According to r²SCAN+DMFT at 600 K with a fixed double counting, CoFe4Te4 (Pmm2, No. 25) (double counting: fixed, bands: r2scan, kelvin: 600) has a relative resistivity variation (assumed scattering rate 1/τ → 0.1/τ) of 1 %, a paramagnetic PF (DMFT, 600 K) of 0.8 μW/(cm K²) and a paramagnetic DMFT electronic thermal conductivity at 600 K of 4.2 W/(m·K).
At the r²SCAN+DMFT at 600 K with a fixed double counting level, Zr6MnCo12ZnAl6 (R-3) (double counting: fixed, bands: r2scan, kelvin: 600) shows a relative resistivity variation (assumed scattering rate 1/τ → 0.1/τ) of 49 %.
According to r²SCAN+DMFT at 600 K with a fixed double counting, HfTa3Fe5Sb4 (R3m, No. 160) (double counting: fixed, bands: r2scan, kelvin: 600) has a relative resistivity variation (assumed scattering rate 1/τ → 0.1/τ) of 20 % and a paramagnetic DMFT electronic thermal conductivity at 600 K of 0.5 W/(m·K).
According to r²SCAN+DMFT at 600 K, CuRhRuO4 (Imma, No. 74) (double counting: following, bands: r2scan, kelvin: 600) has a relative resistivity variation (assumed scattering rate 1/τ → 0.1/τ) of 62 %.
According to r²SCAN+DMFT at 600 K, pyrite-type RuO2 (double counting: following, bands: r2scan, kelvin: 600) has a relative resistivity variation (assumed scattering rate 1/τ → 0.1/τ) of 70 %.
According to r²SCAN+DMFT at 600 K with J = 1.2 eV and a fixed double counting, FeTe (P63/mmc) (j: 1.2, double counting: fixed, bands: r2scan, kelvin: 600) has a relative resistivity variation (assumed scattering rate 1/τ → 0.1/τ) of 9 %, a paramagnetic PF (DMFT, 600 K) of 0.0 μW/(cm K²) and a paramagnetic DMFT electronic thermal conductivity at 600 K of 8.3 W/(m·K).
At the r²SCAN+DMFT at 600 K level, RuO2H (P2_1, No. 4) shows a relative resistivity variation (assumed scattering rate 1/τ → 0.1/τ) of 78 %.
At the r²SCAN+DMFT at 600 K level, pyrochlore Tl2Ru2O7 (double counting: following, bands: r2scan, kelvin: 600) shows a relative resistivity variation (assumed scattering rate 1/τ → 0.1/τ) of 10 %, a paramagnetic PF (DMFT, 600 K) of 0.6 μW/(cm K²) and a paramagnetic DMFT electronic thermal conductivity at 600 K of 4.4 W/(m·K).
According to r²SCAN+DMFT at 600 K with a fixed double counting, ThMnB4 (Pbam) (double counting: fixed, bands: r2scan, kelvin: 600) has a relative resistivity variation (assumed scattering rate 1/τ → 0.1/τ) of 57 %.
At the PBEsol+DMFT at 600 K with a fixed double counting level, CoNiCu2 (P-6m2, No. 187) (double counting: fixed, bands: pbesol, kelvin: 600) shows a relative resistivity variation (assumed scattering rate 1/τ → 0.1/τ) of 42 % and a paramagnetic DMFT electronic thermal conductivity at 600 K of 34.3 W/(m·K).
At the r²SCAN+DMFT at 600 K with a fixed double counting level, CoNi8 (I4/mmm) (double counting: fixed, bands: r2scan, kelvin: 600) shows a relative resistivity variation (assumed scattering rate 1/τ → 0.1/τ) of 37 % and a paramagnetic DMFT electronic thermal conductivity at 600 K of 52.6 W/(m·K).
At the r²SCAN+DMFT at 600 K with a fixed double counting level, K3Ba4Mn12Ga4As16 (P-3m1, No. 164) (double counting: fixed, bands: r2scan, kelvin: 600) shows a relative resistivity variation (assumed scattering rate 1/τ → 0.1/τ) of 9 %, a paramagnetic PF (DMFT, 600 K) of 4.9 μW/(cm K²) and a paramagnetic DMFT electronic thermal conductivity at 600 K of 0.7 W/(m·K).
At the r²SCAN+DMFT at 600 K level, MnAg2 (Immm, No. 71) (double counting: following, bands: r2scan, kelvin: 600) shows a relative resistivity variation (assumed scattering rate 1/τ → 0.1/τ) of 31 %, a paramagnetic PF (DMFT, 600 K) of 7.6 μW/(cm K²) and a paramagnetic DMFT electronic thermal conductivity at 600 K of 41.0 W/(m·K).
At the r²SCAN+DMFT at 600 K with a fixed double counting level, MnNiAl4 (I41/amd) (double counting: fixed, bands: r2scan, kelvin: 600) shows a relative resistivity variation (assumed scattering rate 1/τ → 0.1/τ) of 43 % and a paramagnetic DMFT electronic thermal conductivity at 600 K of 6.6 W/(m·K).
According to r²SCAN+DMFT at 600 K with a fixed double counting, V3Mn15Fe3Si7 (R3, No. 146) (double counting: fixed, bands: r2scan, kelvin: 600) has a relative resistivity variation (assumed scattering rate 1/τ → 0.1/τ) of 56 %.
At the r²SCAN+DMFT at 600 K with a fixed double counting level, Heusler Co2TiSn (Fm-3m) (double counting: fixed, bands: r2scan, kelvin: 600) shows a relative resistivity variation (assumed scattering rate 1/τ → 0.1/τ) of 33 %.
At the r²SCAN+DMFT at 600 K with a fixed double counting level, Mn8InSn3S16 (Pmmm, No. 47) (double counting: fixed, bands: r2scan, kelvin: 600) shows a relative resistivity variation (assumed scattering rate 1/τ → 0.1/τ) of 4 %, a paramagnetic PF (DMFT, 600 K) of 2.2 μW/(cm K²) and a paramagnetic DMFT electronic thermal conductivity at 600 K of 1.1 W/(m·K).
According to r²SCAN+DMFT at 600 K, Sr3Ni2O6 (I4/mmm) has a relative resistivity variation (assumed scattering rate 1/τ → 0.1/τ) of 21 %, a paramagnetic DMFT electronic thermal conductivity at 600 K of 2.7 W/(m·K) and a paramagnetic PF (DMFT, 600 K) of 0.0 μW/(cm K²).
At the r²SCAN+DMFT at 600 K with a fixed double counting level, Fe2ZnAl3 (C2, No. 5) (double counting: fixed, bands: r2scan, kelvin: 600) shows a relative resistivity variation (assumed scattering rate 1/τ → 0.1/τ) of 34 %, a paramagnetic PF (DMFT, 600 K) of 1.6 μW/(cm K²) and a paramagnetic DMFT electronic thermal conductivity at 600 K of 11.0 W/(m·K).
According to r²SCAN+DMFT at 600 K with a fixed double counting, Na2Ni2Co3AlO12 (C2/m) (double counting: fixed, bands: r2scan, kelvin: 600) has a relative resistivity variation (assumed scattering rate 1/τ → 0.1/τ) of 49 %.
According to r²SCAN+DMFT at 600 K with a fixed double counting, CuNi2O4 (Fd-3m, No. 227) (double counting: fixed, bands: r2scan, kelvin: 600) has a relative resistivity variation (assumed scattering rate 1/τ → 0.1/τ) of 42 % and a paramagnetic DMFT electronic thermal conductivity at 600 K of 6.4 W/(m·K).
According to r²SCAN+DMFT at 600 K, BaRu2O8 (C2/m, No. 12) has a relative resistivity variation (assumed scattering rate 1/τ → 0.1/τ) of 44 %, a paramagnetic DMFT electronic thermal conductivity at 600 K of 1.7 W/(m·K) and a paramagnetic PF (DMFT, 600 K) of 2.2 μW/(cm K²).